| Compound | Space group | Case | Method | Result |
|---|---|---|---|---|
| Sc₈C₄N | R3̄m | Oᵢ defect | DFT (r2SCAN) | O binding energy (one added atom) 6.72 eV; effective volume of one added oxygen atom -6.0 Å^3; O-induced change in net cell magnetic moment (one atom added) -0.03 μ_B |
| V₇Ge | Pm3̄ | - | DFT (r2SCAN) | calculated energy band gap 0.00 eV |
| Ga₂Te₃ | Cc | - | the study of doping limits (r2SCAN+rVV10, against HSE06's band edges) | n-type doping limit below the CBM 0.20 eV; p-type Fermi-level pinning energy above the valence-band maximum -0.24 eV; lower of the n-type and p-type doping limits -0.24 eV |
| Cs2SnAs2 | Ibam | - | r2SCAN+rVV10 | mass density 4.52 g/cm3; signed distance to the hull of all other phases (positive above) -42 meV atom⁻¹; cohesive energy (E_coh) 2.83 eV per atom |
| SrSiN₂ | P2₁/c | - | hybrid DFT (HSE06) | net magnetization 0.00 μB/atom |
| Li₃PdCu₃ (0001) | P6₃/m | - | DFT (r2SCAN) | E_surf 1.01 J/m2 |
| NiIr3 | I4/mmm | no spin | DFT (r2SCAN) | mean atomic volume 13.4 Å^3/atom |
| Li3Be2GeBi | P-4m2 | no spin | DFT (r2SCAN) | E_f -0.11 eV per atom |
| Mo₆Ni₇ | R3̄m | - | DFT (r2SCAN) | elastic shear modulus 110 GPa; elastic modulus (E) 288 GPa |
| C₆Te₂F₁₂ (011) | P2₁/c | - | r2SCAN+rVV10 | ionization potential 6.35 eV |
| Ni₁₆Sn₁₅GeO₄₈ | R3 | - | r2SCAN+U | net magnetization 0.00 μB/atom |
| Cd4Te3Se | Pmm2 | (100) surface | DFT (r2SCAN) | E_surf 0.28 J/m2 |
| Ra₅Nb₄O₁₅ | P3̄m1 | - | DFT (r2SCAN) | mass density 7.97 g/cm3; signed distance to the hull of all other phases (positive above) -25 meV atom⁻¹; cohesive energy (E_coh) 6.28 eV per atom |
| Mo₂Ge₂C | P6₃/mmc | - | DFT (r2SCAN) | elastic shear modulus 60 GPa; elastic modulus (E) 163 GPa |
| BaSeO4 | Pnma | gap: HSE06, wavelength: 589, thickness: 500 | an independent-particle absorption spectrum (r2SCAN+rVV10, shifted to HSE06's gap) | calculated absorption onset offset E_onset − Eg 0.56 eV; index of refraction n for 589 nm light 1.77; refractive-index anisotropy at 589 nm 0.037 |
| Cu₁₆ScIn₇O₃₂ | C2 | - | r2SCAN+U | net magnetization 0.00 μB/atom |
| Ca5ZnO6 | C2/m | - | DFT (r2SCAN) | mean atomic volume 13.1 Å^3/atom |
| beta′-MoO₃ | - | - | r2SCAN+U | elastic shear modulus 42 GPa; elastic modulus (E) 89 GPa |
| Heusler YbAu₂In (110) | - | - | DFT-PBEsol | WF 3.74 eV |
| BaSb2Se4 | P21/c | - | DFT (r2SCAN) | E_f -0.94 eV per atom |
| Zr₄CoBi₂ | I4/mcm | compare: mixture | BEEF-vdW | E_f (BEEF-vdW) -0.358 eV per atom; standard deviation σ_BEEF of the formation energy E_f 0.111 eV per atom; ensemble error estimate for the energy with respect to the mixture of competing phases 48 meV atom⁻¹; ensemble fraction with E < E(competing-phase mixture) 68 % |
| Mg₁₄ZnAl (0001) | P6̄m2 | - | DFT (r2SCAN) | E_surf 0.60 J/m2 |
| orthorhombic Mn₃V₂O₈ | - | - | DFT (r2SCAN) | elastic shear modulus 50 GPa; elastic modulus (E) 131 GPa |
| Ca₃RuO₆ | P2₁/c | - | r2SCAN+U | K0 129 GPa |